First-principles data

According to HSE06, cubic CaSiO$_{3}$ perovskite (under biaxial strain of +3% in the (110) plane) (remark: without LO-TO splitting) has a maximum zone-center phonon frequency (no LO-TO splitting) of 718 cm^-1.